First-principles data

Compound  Space group  Case  Functional  Remark  Isotropic ²⁷Al hyperfine coupling a [MHz]  Axial ²⁷Al hyperfine coupling b (A∥ = a + 2b) [MHz]
wurtzite AlN  P63mc  nearest-neighbor O_N–v_N pair, charge +1, spin 1/2, about Cs symmetry, nucleus: Al with 2 N at 1.88 Å and 1 O at 1.99 Å, with the most spin  r2SCAN on HSE06 geometries  the isotropic part lacks core polarization  417  21.1
α-Al2O3  R-3c  N_O, charge +2, spin 1/2, about C1 symmetry, nucleus: Al with 6 O at 1.84 to 2.04 Å, 2.88 Å from the atom with the most spin  PBEsol on HSE06 geometries  the isotropic part lacks core polarization  15.8  2.11